First-principles data

a free-standing (001) film of 6 cation layers cut from monoclinic (P21/c) ZrO2, 2×1 cell, bare, doped with 2 In for Zr and 1 O vacancy per 54 Å² cell, dopants in the outermost cation layer
functional: one-shot HSE06 on r2SCAN+rVV10 orbitals and geometries
remark: the same calculation in r2SCAN+rVV10 missed its lab check; the doped film is only metastable with the dopants in the middle
segregation energy from the film's middle (negative if favorable): -0.820 eV per In